The (001) surface of Ir2In5 [C2/c] (7.6 Å film) was studied in HSE06 (remark: doubtful: it includes the strain energy of another functional's geometry), where its surface energy equals 0.95 J m-2.